When La4 Pb3 (space group #148) is calculated with HSE06 (remark: doubtful: this method may have relaxed the cell to another structure than the given one), the formation enthalpy is -0.79 eV per atom. In experiments on La4 Pb3 (phase not stated), the formation enthalpy is -489.1 kJ/mol (direct isoperibol calorimetry). We ran r²SCAN-L on Al1 F3 Nb1 (space group #221) and found that its formation enthalpy is -1.56 eV per atom.